Task: estimate the HSE06+D3 result for In7GaSe8 in R3m.
Answer: theoretical smallest direct gap 1.266 eV

Q: What does rSCAN give for Ga substituting for Al (site 2 of 3) in Ru6Al5P in C2/m (1 in 10) (remark: doubtful: it includes the strain energy of another functional's geometry)?
A: The substitution energy is 0.9 eV.